Simulation summary

With ωB97X-D3(BJ), we obtain for gaseous Co(CO)2(NO)(SMe2) (name: dicarbonyl(dimethyl sulfide)(nitrosyl)cobalt) a center–ligand internuclear distance R(Co–C) of 1.836 angstrom, a r(Co-N) of 1.704 angstrom, a r(Co-S) of 2.307 angstrom, a bond angle ∠(C–Co–C) of 103 degrees, a C–Co–N angle of 120 degrees and a C–Co–S angle of 101 degrees.
With ωB97X-V, we obtain for the product complex of the gas-phase ligand exchange Co(CH2CHCH2)(CO)3 + SiCl4 → CoCl(CO)3 + SiCl3CH2CHCH2 (singlet) a Co–C distance (bond broken in the reaction) of 2.11 angstrom, a bond order (Mayer) of the Co–C bond broken on going from reactants to products of 1.09, a Si–Cl distance (bond broken in the reaction) of 4.89 angstrom, a bond order (Mayer) of the Si–Cl bond broken on going from reactants to products of 0.00, a cobalt–chlorine distance for the bond that the reaction forms of 2.26 angstrom and a Co–Cl Mayer BO (bond made in the reaction) of 0.88.
With ωB97X-V, we obtain for the transition state of the gas-phase ligand exchange CoCp2 + Al(CH3)3 → Co(CH3)Cp + Al(CH3)2Cp (doublet PES, step 2 of 2) (remark: spin-contaminated) a Co–C distance (bond broken in the reaction) of 2.28 angstrom, a bond order (Mayer) of the Co–C bond broken on going from reactants to products of 0.82, an Al–C distance (bond broken in the reaction) of 3.05 angstrom, a bond order (Mayer) of the Al–C bond broken on going from reactants to products of 0.09, a cobalt–carbon distance for the bond that the reaction forms of 1.95 angstrom and a Co–C Mayer BO (bond made in the reaction) of 0.98.